Simulation summary

Calculations on Ca3Mg2Al4 (C2/m) with r2SCAN yield an average Bader volume per Ca atom of 15.4 Å3, an average Bader volume per Mg atom of 11.2 Å3 and an average Bader volume per Al atom of 37.2 Å3.
Calculations on SiO2 (Ia-3d) with r2SCAN yield a NN Si–O separation of 1.61 Å.
With r2SCAN+rVV10, we obtain for Na3Sr2EuBiP2 (Amm2) an electron effective mass along the a axis of 0.10 m_e, an electron effective mass me* along the c direction of 0.52 m_e and a me* along b of 0.70 m_e.
With r2SCAN, we obtain for YSc2SiC (P4/mmm) an EFG Vzz (Y) of -21.8 ×10²¹ V/m², a (Vxx − Vyy)/Vzz at the Y site of 0.00, an EFG Vzz (Sc) of -13.3 ×10²¹ V/m², a (Vxx − Vyy)/Vzz at the Sc site of 0.00, a magnitude of CQ(Sc) of 70.6 MHz and a frequency of the uppermost Sc NQR line of 15.1 MHz.
With HSE06, we obtain for MnGa2Br2Cl6 (C2/m) a theoretical smallest direct gap of 4.76 eV.
With r2SCAN, we obtain for LaMg4Pd (Pmma) a N(EF) of 0.71 per eV per atom.
Calculations on Hf2PdPt (Amm2) with r2SCAN yield a maximum ρλ over the transport axes of 20.5 ×10⁻¹⁶ Ω m².
Calculations on Li2Ag2TiS4 (I-42m) with r2SCAN yield a NN Ti–S separation of 2.29 Å, a NN Li–S separation of 2.49 Å and a NN Ag–S separation of 2.54 Å.
With r2SCAN shifted to the HSE06 gap, we obtain for HoYAc2O6 (P21/c) a static refractive index n(0) of 1.99, an optical permittivity ε_opt of 3.94, an index of refraction at 589 nm of 2.02, a long-wavelength Δn of 0.031, a birefringence at 589 nm of 0.034 and a constringence of 43.
With r2SCAN, we obtain for CaAl4O7 (C2/c) an EFG Vzz (Ca) of -2.85 ×10²¹ V/m², a (Vxx − Vyy)/Vzz at the Ca site of 0.19, a magnitude of CQ(Ca) of 2.81 MHz and a frequency of the uppermost Ca NQR line of 0.601 MHz.
With r2SCAN shifted to the HSE06 gap, we obtain for FrK5F6 (C2/m) a lowest photon energy with direct absorption coefficient α_dir ≥ 1 μm⁻¹ of 7.58 eV, a theoretical absorption edge offset above Eg of 0.09 eV, a lowest photon energy with direct absorption coefficient α_dir ≥ 10 μm⁻¹ of 8.48 eV, a direct absorption coefficient at 589 nm of 0.00 per μm and an ideal PCE at 0.5 μm absorber thickness (direct transitions only) of 0.0 %.
With r2SCAN+rVV10, we obtain for Sm3Bi7 (Immm) a mean Bader effective charge QB of Sm of 1.46 e and a mean Bader effective charge QB of Bi of -0.63 e.
With r2SCAN+U+rVV10, we obtain for KLiMoCl6 (Cc) an onset of opposite-spin states below the top of the valence band of 0.72 eV and a CBM offset between the two spin channels of 1.18 eV.
Calculations on FeRh2Se4 (Cm) with r2SCAN yield a volume of 18 Å^3/atom.
With r2SCAN, we obtain for Zn3(BO3)(PO4) (Cm) a compression modulus of 104 GPa.
With r2SCAN, we obtain for NaSrMnH6 (F-43m) a volume of 11 Å^3/atom.